monoclinic In2Ga3Al2N7 in Cm, C at the N position (next to 3 Al and 1 Ga), 1/21 substitution
functional: TASK
total magnetization of the cell: 1 μB
maximum spin magnetic moment on a single atom: 0.352 μB

monoclinic Co4Si5 in P2_1/m, Ru at the Co position (site 1 of 4), 1/16 substitution
functional: r2SCAN+rVV10
mean density of states in a window of roughly ±0.4 eV centred on EF: 0.349 states/eV per atom

tetragonal Sc5Al3 in I4/mmm, (100) surface, t_film = 4.3 Å
functional: r2SCAN+rVV10
mean density of states in a window of roughly ±0.2 eV centred on EF: 1.314 states/eV per atom

Na2NiGaF7 in Imma, Zn substituting for Na (site 1 of 2), 1 in 8
functional: PBEsol+DMFT
remark: not the ground state
largest lasting magnetic moment of any d shell in the paramagnetic regime: 1.946 μB
maximum equal-time d-shell moment: 1.960 μB

tetragonal MgZr3Co2 in P4/mmm, (101) surface, t_film = 11.8 Å
functional: HSE06
mean density of states in a window of roughly ±0.2 eV centred on EF: 0.479 states/eV per atom
DOS spin polarization near EF: 25.94 %
maximum spin magnetic moment on a single atom: 1.683 μB

monoclinic ordered In0.75Ga0.25Te0.25Se0.75 in Pm, ultrathin sheet, 2L
functional: HSE06+D3(BJ)
CBM effective mass: 0.16 m₀

AgTlI2 in I4/mcm, (100) surface, 4.1 Å film
functional: r2SCAN+SOC
VBM depth below vacuum: 5.70 eV

cubic W3Ru in Pm-3n
functional: HSE03
mean density of states in a window of roughly ±0.4 eV centred on EF: 0.810 states/eV per atom

Sc4PdGa3 in Pmm2, neutral Ga vacancy (site 1 of 3), 32-atom cell
functional: HSE06
mean density of states in a window of roughly ±0.4 eV centred on EF: 0.554 states/eV per atom

Pt2CuAl in P4/mmm
functional: optB88-vdW
mean density of states in a window of roughly ±0.4 eV centred on EF: 0.215 states/eV per atom

orthorhombic WCrB in Immm, neutral Cr monovacancy, supercell size: 30 atoms
functional: r2SCAN
mean density of states in a window of roughly ±0.4 eV centred on EF: 0.493 states/eV per atom

tetragonal Au8Sb in I4/mmm, (110) surface, t_film = 12.6 Å
functional: HSE06
remark: doubtful: it includes the strain energy of another functional's geometry
surface energy per unit area: 1.02 J/m²